{"compound": "gaseous Ni(CO)3(py)⁻", "system": "doublet, anion of: tricarbonyl(pyridine)nickel", "method": "ωB97X-D3(BJ)", "largest C-Ni-N angle [degrees]": 108}